Simulation summary

## underdense amorphous InGaZnO₄ of density 4.75 g/cm³, O atom (neighbours Ga at 1.84 Å (which has 4 O), Ga at 1.90 Å (4 O), In at 2.11 Å (4 O); 2.3 Å from the defect) at an O vacancy (charge +2; the missing O was bonded to 1 In and 2 Ga; nearest metals In at 2.5 Å, Ga at 2.6 Å, Ga at 2.8 Å, Zn at 3.3 Å and Zn at 3.3 Å)
r2SCAN ΔSCF results
remark: not checked against measurements; a learned potential made the glass; without the cell's charged background, about 0.2 eV higher per unit of positive charge
O 1s XPS binding energy shift vs. the mean over O atoms in the defect-free film: 0.76 eV